Calculated properties

trigonal Au$_{2}$B$_{4}$C$_{4}$InLi (space group P$\bar{3}$m1) (superlattice, 1/1 stacking) was studied in LDA (remark: doubtful: it includes the strain energy of another functional's geometry), where its energy of formation equals 0.3 eV per atom.
tetragonal AlF$_{4}$K (space group I$\bar{4}$m2) was studied in rSCAN (remark: doubtful: it includes the strain energy of another functional's geometry), where its energy of formation equals -3.5 eV per atom.
orthorhombic GeSiW (space group Cmmm) was studied in rSCAN (remark: doubtful: it includes the strain energy of another functional's geometry), where its energy of formation equals -0.1 eV per atom.
trigonal CrHfN$_{2}$ (space group P$\bar{3}$m1) was studied in PET-OMat-S (machine-learned potential), where its energy of formation equals -0.9 eV per atom.
Within PET-OMAD-S (machine-learned potential), monoclinic AlBGaP$_{4}$Sc (space group Pm) (superlattice, 1/1 stacking) is found to have an energy of formation of -0.4 eV per atom.
orthorhombic ordered Mg$_{0.5}$Zn$_{0.5}$Se (space group Pca2$_{1}$) (superlattice, 2/2 stacking) was studied in PBEsol, where its energy of formation equals -0.9 eV per atom.
tetragonal AgAl$_{2}$Cu$_{2}$Ni (space group P4mm) (superlattice, 1/1 stacking) was studied in MACE-MPA-0 (machine-learned potential), where its energy of formation equals -0.2 eV per atom.
AgCu3Ni2AlSn (space group Pmm2) (1 + 1 superlattice) was studied in LDA (remark: doubtful: it includes the strain energy of another functional's geometry), where its energy of formation equals -0.1 eV per atom.
Within LDA, cubic MoO$_{6}$Sr$_{2}$Zn is found to have an energy of formation of -2.7 eV per atom.
monoclinic Cd$_{3}$S$_{2}$SeTeZn (space group Pm) (superlattice, 2/2 stacking) was studied in PBE, where its energy of formation equals -0.6 eV per atom.
tetragonal Pb$_{2}$SSe$_{2}$Sn$_{2}$Te (space group P4/mmm) (superlattice, 3/3 stacking) was studied in PBEsol, where its energy of formation equals -0.4 eV per atom.
Within r²SCAN, half-Heusler BiLaPt (remark: doubtful: it includes the strain energy of another functional's geometry) is found to have an energy of formation of -1.2 eV per atom.
trigonal ordered NbS$_{1.5}$Te$_{0.5}$ (space group P3m1) was studied in rev-vdW-DF2, where its energy of formation equals -1.0 eV per atom.
Within PBE, trigonal CeCuP$_{2}$Zn (space group P3m1) is found to have an energy of formation of -0.7 eV per atom.
Within PBE+D3(BJ), a 2D sheet of I$_{2}$Mg is found to have an energy of formation of -1.3 eV per atom.
hexagonal ordered W$_{0.5}$Mo$_{0.5}$Ru$_{3}$ (space group P$\bar{6}$m2) was studied in SevenNet-0 (machine-learned potential), where its energy of formation equals -0.1 eV per atom.
orthorhombic AlAsGaInP$_{2}$ (space group Pmm2) (superlattice, 2/2 stacking) was studied in MS2, where its energy of formation equals -0.4 eV per atom.
infinite-layer CaFeO$_{2}$ (space group P4/mmm) was studied in revPBE (remark: doubtful: it includes the strain energy of another functional's geometry), where its energy of formation equals -1.8 eV per atom.
Within PBE+D3(BJ), monoclinic HfS$_{8}$Sn$_{3}$ (space group Cm) is found to have an energy of formation of -0.8 eV per atom.
Within MACE-MPA-0+D3(BJ) (machine-learned potential), Ga6P5As (space group Cm) is found to have an energy of formation of -0.4 eV per atom.
rhombohedral AlLaLuO$_{6}$Y (space group R3) (superlattice, 2/2 stacking) was studied in r²SCAN, where its energy of formation equals -3.6 eV per atom.